DFT results

LDA gives CdPd₂Ag in Fm-3m, No. 225 a mean atomic volume of 15 Å³/atom.

HISS predicts that Fe₂Ni₃Pd₄ in C2/m, No. 12 has an electronic density of states near the Fermi level (within about 0.2 eV) of 0.239 states/eV per atom, a DOS spin polarization near EF of -32.02 % and a largest local spin magnetic moment μ_spin of 3.542 Bohr magnetons.